DFT results

Task: estimate the DFT (PBEsol) result for TaCoGe (P4/nmm) (+0.75% uniaxial strain along [001]).
Answer: density of states within about 0.2 eV of the Fermi level 0.431 states/eV per atom, energy relative to the unstrained cell 0.696 meV/atom and uniaxial stress, positive in tension 2.271 GPa

Task: estimate the N12 result for Cu2Te2S (No. 12).
Answer: density of states within about 0.2 eV of the Fermi level 0.438 states/eV per atom

Task: estimate the r2SCAN meta-GGA result for SrMgAg (No. 139).
Answer: density of states within about 0.2 eV of the Fermi level 0.690 states/eV per atom, Drude plasma energy (mean over directions) 4.877 eV, Drude plasma energy (in the basal plane) 5.501 eV, Drude plasma energy (along c) 3.293 eV, resistivity times mean free path, ρλ (mean over directions) 14.42 10⁻¹⁶ Ω m² and resistivity times mean free path, ρλ (in the basal plane) 11.93 10⁻¹⁶ Ω m²

Q: What does DFT (PBEsol) give for VFeCoAl (F-43m)?
A: The density of states within about 0.2 eV of the Fermi level is 0.812 states/eV per atom, the mean Fermi velocity is 1.695 10⁵ m/s, the spin polarisation near the Fermi level is 78.31 % and the largest spin moment on one atom is 0.585 μB.

Q: What does HISS give for Co2HfSi2 (No. 139) (-1% biaxial strain in the (110) plane)?
A: The density of states within about 0.2 eV of the Fermi level is 0.256 states/eV per atom, the energy relative to the unstrained cell is 4.102 meV/atom and the mean in-plane stress, positive in tension is -5.225 GPa.

Task: estimate the DFT (PBEsol) result for TiTa2Ru3 (No. 123).
Answer: density of states within about 0.2 eV of the Fermi level 0.884 states/eV per atom, shear modulus (Hill average) 90.44 GPa, Young's modulus (Hill average) 243.1 GPa, elastic constant C11 403.5 GPa, elastic constant C12 168.0 GPa and elastic constant C13 210.9 GPa

Task: estimate the DFT (PBEsol) result for Ag3Te2 (No. 164).
Answer: density of states within about 0.2 eV of the Fermi level 0.389 states/eV per atom, shear modulus (Hill average) 13.07 GPa, Young's modulus (Hill average) 36.83 GPa, elastic constant C11 77.76 GPa, elastic constant C12 62.52 GPa and elastic constant C13 58.13 GPa

Q: What does DFT (PBEsol) give for MoZn3 (No. 25) (on the lattice of MoPd3)?
A: The density of states within about 0.2 eV of the Fermi level is 0.385 states/eV per atom, the mean Fermi velocity is 4.311 10⁵ m/s, the Drude plasma energy (mean over directions) is 3.855 eV and the resistivity times mean free path, ρλ (mean over directions) is 16.54 10⁻¹⁶ Ω m².

Q: What does WC give for Ti5Cu3 (No. 115)?
A: The density of states within about 0.2 eV of the Fermi level is 1.226 states/eV per atom, the spin polarisation near the Fermi level is 12.16 % and the largest spin moment on one atom is 0.335 μB.

Q: What does DFT (PBEsol) give for Ti3Cu (No. 223)?
A: The density of states within about 0.2 eV of the Fermi level is 1.260 states/eV per atom, the shear modulus (Hill average) is 59.63 GPa, the Young's modulus (Hill average) is 155.6 GPa, the elastic constant C11 is 236.9 GPa, the elastic constant C12 is 80.53 GPa and the elastic constant C44 is 49.68 GPa.

Q: What does HSE06 hybrid DFT give for Hf2Zr3Rh (No. 166)?
A: The density of states within about 0.2 eV of the Fermi level is 0.943 states/eV per atom.

Q: What does HSE03 give for Hf2ZrS4Te2 (No. 156) (at 2 GPa)?
A: The density of states within about 0.2 eV of the Fermi level is 0.178 states/eV per atom.

Task: estimate the TM result for V2NbSb (No. 40).
Answer: density of states within about 0.2 eV of the Fermi level 0.619 states/eV per atom

Task: estimate the DFT (PBEsol) result for Mg3NbIr4 (No. 123).
Answer: density of states within about 0.2 eV of the Fermi level 0.223 states/eV per atom, shear modulus (Hill average) 95.92 GPa, Young's modulus (Hill average) 245.8 GPa, elastic constant C11 338.2 GPa, elastic constant C12 92.69 GPa and elastic constant C13 141.2 GPa

Task: estimate the DFT (PBEsol) result for BaZnSi3 (I-4m2).
Answer: density of states within about 0.2 eV of the Fermi level 0.360 states/eV per atom, shear modulus (Hill average) 40.37 GPa, Young's modulus (Hill average) 101.6 GPa, elastic constant C11 123.6 GPa, elastic constant C12 46.75 GPa and elastic constant C13 41.93 GPa

Task: estimate the AM05 result for diplatinum silicide (No. 139).
Answer: density of states within about 0.2 eV of the Fermi level 0.249 states/eV per atom and mean Fermi velocity 10.48 10⁵ m/s